Computed values

Compound & Symmetry & Case & Theory & Remark & Result \\
\hline
ZnAu3 & Cmmm & - & WC & - & near-Fermi-level density of states (DOS, window half-width ≈ 0.2 eV) 0.298 states/eV per atom; Fermi velocity averaged over the Fermi surface 9.151 10⁵ m/s \\
AlZn2AuTe4 & I-42m & in the unit cell of AgZn2AlTe4 & PBEsol & doubtful & ⟨ε∞⟩ 10.82; isotropically averaged refractive index n(λ → ∞) 3.290 \\
TeSe2 & R-3m & - & rev-vdW-DF2 & - & cell volume per atom 27.9 Å³ per atom \\
TlIrRuHf & F-43m & - & r²SCAN+rVV10 & - & calculated bandgap energy 0.00 eV \\
AlK2F6 & P-3m1 & - & SevenNet-l3i5 (machine-learned potential) & - & modulus of rigidity (Hill average) 12.76 GPa; aggregate Young's modulus Y (VRH) 33.05 GPa; c11 51.94 GPa; c12 19.03 GPa; c13 16.66 GPa; c33 37.16 GPa \\
Zn4TiZr & F-43m & - & HSE06 & - & calculated bandgap energy 0.00 eV \\
GaAl2Zn6V3 & C2/m & - & r2SCAN & - & ΔEf -0.19 eV/atom \\
Ag2ScNaCl6 & R3 & - & r²SCAN+D3(BJ)-ATM & doubtful & orientationally averaged effective hole mass (harmonic average) 2.977 m₀ \\